Q: What does r2SCAN+rVV10 give for the reaction Si-O + H2S → Si-SH + H-O of one molecule with one Si-O bond in porous organosilicate glass (SiCOH) with two methyl groups to three Si (modelled as Si27C18O45H54) (at one 1.63 Å bond picked for a low product, with the attacked Si bonded to 3 O and 1 C, and the leaving O to 2 Si at an angle of 151° to the bond) (remark: the glass is a bond-switching model)?
A: The theoretical Γ-point band gap of the cell before the molecule is introduced is 6.24 eV, the theoretical band gap E_g of the simulation cell (Γ point, pre-reactive complex) is 4.92 eV, the theoretical transition-state band gap at Γ is 4.62 eV and the theoretical cell bandgap at the Γ point after the reaction is 5.52 eV.

Q: What does PBE0-D3(BJ) on r2SCAN+rVV10 geometries give for the reaction Nb-O + H2S → Nb-SH + H-O of one molecule with one Nb-O bond in non-crystalline Nb2O5 (one representative site, d(Nb–O) = 1.86 Å, ∠Nb–O–Nb = 145°, attacked Nb bound to 6 O, leaving O to 2 Nb) (remark: a learned potential made the glass)?
A: The theoretical Γ-point band gap of the cell before the molecule is introduced is 5.09 eV.

Task: estimate the r2SCAN+rVV10 result for the reaction La-O + HCl → La-Cl + H-O of one molecule with one La-O bond in non-crystalline La2O3 (for a single typical 2.46 Å bond, target La 7-fold coordinated by O, leaving O 4-fold by La at 104°, 106° and 135° to the bond) (remark: a learned potential made the glass).
Answer: theoretical Γ-point band gap of the cell before the molecule is introduced 3.71 eV

Task: estimate the PBE0-D3(BJ) on r2SCAN+rVV10 geometries result for the reaction Si-CH3 + H2S → Si-SH + CH4 of one molecule with one Si-CH3 bond in Si40C44H60 model of a-SiC:H at 42 at% H (one representative site: d(Si–C) = 1.88 Å, attacked Si neighbors 4 C, leaving C neighbors 3 H + 1 Si, ∠Si–C–X = 106°, 108°, 120° from this bond) (remark: the glass is a bond-switching model).
Answer: theoretical Γ-point band gap of the cell before the molecule is introduced 4.47 eV, theoretical band gap E_g of the simulation cell (Γ point, pre-reactive complex) 4.46 eV, theoretical transition-state band gap at Γ 3.19 eV and theoretical cell bandgap at the Γ point after the reaction 4.44 eV

Task: estimate the PBE0-D3(BJ) on r2SCAN+rVV10 geometries result for the reaction La-O + HBr → La-Br + H-O of one molecule with one La-O bond in non-crystalline La2Si2O7 (one representative site: d(La–O) = 2.52 Å, attacked La neighbors 8 O, leaving O neighbors 1 Si + 3 La, ∠La–O–X = 96°, 113°, 125° from this bond) (remark: a learned potential made the glass).
Answer: theoretical Γ-point band gap of the cell before the molecule is introduced 6.96 eV